rock-salt KF, (111) plane strained biaxially by +3.6% | GW (G₀W₀@PBEsol) | calculated band gap: 9.29 eV [expt.: unstrained KF (Fm-3m): band gap = 10.8 eV]
VSnS₄ (P2/m) | r2SCAN+rVV10 (remark: not the ground state) | density of states N(E) averaged over approximately E_F ± 0.4 eV: 0.407 states/eV per atom | largest local spin magnetic moment μ_spin: 1.152 Bohr magnetons